Calculated properties

| formula | case | functional | isotropic ¹¹B hyperfine coupling a [MHz] | axial ¹¹B hyperfine coupling b (A∥ = a + 2b) [MHz] | quadrupole coupling eQVzz/h of ¹¹B [MHz] | net spin on the atom (in its Voronoi cell) [electrons] |
|---|---|---|---|---|---|---|
| zinc blende BN | iron incorporated on the boron sublattice, charge 0, spin 5/2, about Td symmetry, nucleus: B with 4 N at 1.54 to 1.57 Å, 5.13 Å from the atom with the most spin, mean of 12 alike | PBEsol on HSE06 geometries | 0.23 | 0.19 | 0.11 | 0.002 |
| AlN (aluminum nitride) | boron incorporated on the aluminum sublattice next to boron incorporated on the aluminum sublattice, charge +1, spin 1/2, about C1 symmetry, nucleus: B with 4 N at 1.60 to 1.66 Å, part of the defect, 1.6 Å from the atom with the most spin | PBEsol on HSE06 geometries | -17.7 | 2.11 | -0.30 | -0.006 |